crystal, space group, theory, remark, highest optical phonon frequency at Γ [cm⁻¹]
CsRb₂Au₃Br₆, C2/m, DFT (PBEsol), without LO-TO splitting, 254